## cadmium silicon phosphide chalcopyrite, Fe on the Cd site, 1-in-10 replacement
DFT-PBEsol results
net spin magnetic moment per cell: 4 Bohr magnetons
largest single-site spin moment (m_max): 2.894 Bohr magnetons

## ordered Ga₀.₈₇₅Al₀.₁₂₅As [No. 146], Si on the Ga site (site 3 of 3), 1-in-14 replacement
r²SCAN+D3(BJ) results
net spin magnetic moment per cell: 0.926 Bohr magnetons
largest single-site spin moment (m_max): 0.094 Bohr magnetons

## fergusonite lutetium niobate, Cd on the Lu site, 1-in-4 replacement
DFT-r2SCAN results
net spin magnetic moment per cell: 0.993 Bohr magnetons
largest single-site spin moment (m_max): 0.077 Bohr magnetons

## BiTeO₃I [No. 14], neutral Te-on-I antisite defect, periodic cell with 24 atoms
r²SCAN+D3(BJ) results
net spin magnetic moment per cell: 1 Bohr magnetons
largest single-site spin moment (m_max): 0.619 Bohr magnetons

## LaZnPS [No. 166], neutral Zn vacancy, periodic cell with 32 atoms
r²SCAN+D3(BJ) results
remark: doubtful: the moment doesn't fit the electron count, so bands are partly filled on this k-mesh
net spin magnetic moment per cell: 1.53 Bohr magnetons
largest single-site spin moment (m_max): 0.154 Bohr magnetons

## wolframite-type magnesium molybdate, Re on the Mg site, 1-in-4 replacement
M05 results
net spin magnetic moment per cell: 3 Bohr magnetons
largest single-site spin moment (m_max): 2.317 Bohr magnetons

## Ba₂OTe [No. 129], P on the O site, 1-in-8 replacement
AK13 results
net spin magnetic moment per cell: 0.987 Bohr magnetons
largest single-site spin moment (m_max): 0.344 Bohr magnetons

## K₂ZnSi₂O₆ [No. 20], P on the O site (site 4 of 4), 1-in-24 replacement
DFT-PBEsol results
net spin magnetic moment per cell: 1 Bohr magnetons
largest single-site spin moment (m_max): 0.390 Bohr magnetons